DFT results

| Compound | Space group | Theory | Result | lab value |
|---|---|---|---|---|
| monoclinic Cs1 Cu1 Mo2 O10 W1 | P21/m | r2SCAN+U | mass density 5.48 g/cm^3; energy above the lowest-energy combination of other phases 29 meV/atom | - |
| Pr2Co3Ge5 | Ibam | r²SCAN | mass density 7.97 g/cm^3; energy above the lowest-energy combination of other phases 11 meV/atom; N(E_F) 0.52 per eV per atom | - |
| tetragonal Ag8 Li2 Mg5 Pb5 S20 | I-4 | r²SCAN | mass density 5.60 g/cm^3; energy above the lowest-energy combination of other phases 102 meV/atom; cohesive energy 3.34 eV atom⁻¹; N(E_F) 0.26 per eV per atom | - |
| orthorhombic Ag1 Al2 Ga1 P2 S2 | Pmc21 | r²SCAN | mass density 3.55 g/cm^3; energy above the lowest-energy combination of other phases 21 meV/atom; cohesive energy 3.95 eV atom⁻¹ | - |
| cubic beryllium tungsten oxide BeWO4 | F-43m | r²SCAN | mass density 3.58 g/cm^3; energy above the lowest-energy combination of other phases 45 meV/atom; cohesive energy 6.34 eV atom⁻¹ | - |
| trigonal copper magnesium scandium oxide CuMg2ScO4 | P-3m1 | r²SCAN | mass density 3.76 g/cm^3; energy above the lowest-energy combination of other phases 52 meV/atom; cohesive energy 5.57 eV atom⁻¹ | - |
| orthorhombic indium gallium oxide InGaO3 | Pna21 | LDA | mass density 7.50 g/cm^3; energy above the lowest-energy combination of other phases 44 meV/atom | - |
| orthorhombic lead hafnium oxide PbHfO3 | Pbam | r²SCAN | mass density 10.22 g/cm^3; energy above the lowest-energy combination of other phases 19 meV/atom; cohesive energy 6.30 eV atom⁻¹ | - |
| InTh5Te4 | Pmma | optB88-vdW | mass density 10.24 g/cm^3; energy above the lowest-energy combination of other phases 37 meV/atom; N(E_F) 0.74 per eV per atom | - |
| trigonal Bi6 C14 Hf18 I1 N1 | P31m | r²SCAN | mass density 11.25 g/cm^3; energy above the lowest-energy combination of other phases 36 meV/atom; cohesive energy 6.97 eV atom⁻¹; N(E_F) 0.21 per eV per atom | - |
| trigonal magnesium bromide MgBr2 | P-31m | r²SCAN | mass density 3.93 g/cm^3; energy above the lowest-energy combination of other phases 69 meV/atom; cohesive energy 3.10 eV atom⁻¹ | MgBr2 (P-3m1): density = 3720 kg/m³ (298 K), cohesive energy = 222.9 kcal/mol, or 3.222 eV per atom |
| orthorhombic NiTlBi2 intermetallic | Pnma | r²SCAN | mass density 10.26 g/cm^3; energy above the lowest-energy combination of other phases -7 meV/atom; cohesive energy 2.84 eV atom⁻¹; N(E_F) 0.35 per eV per atom | - |
| hexagonal hafnium molybdenum germanide Hf9Mo4Ge | P63/mmc | r²SCAN | mass density 12.18 g/cm^3; energy above the lowest-energy combination of other phases -5 meV/atom; cohesive energy 6.21 eV atom⁻¹; N(E_F) 0.57 per eV per atom | - |
| trigonal potassium barium oxide K2BaO2 | P-3m1 | r²SCAN | mass density 3.87 g/cm^3; energy above the lowest-energy combination of other phases 40 meV/atom; cohesive energy 3.65 eV atom⁻¹ | - |
| wurtzite-stannite Ag2HgSnSe4 | - | r2SCAN+rVV10 | mass density 6.40 g/cm^3; energy above the lowest-energy combination of other phases 14 meV/atom; cohesive energy 2.93 eV atom⁻¹ | density = 6.523 g/cm³ (orthorhombic, calculated from X-ray cell) |
| orthorhombic bismuth tantalum oxide BiTaO4 | Pbcn | r²SCAN | mass density 8.83 g/cm^3; energy above the lowest-energy combination of other phases 31 meV/atom; cohesive energy 6.00 eV atom⁻¹ | BiTaO4 (phase not stated): density = 9.149 g/cm³ (from XRD lattice parameters) |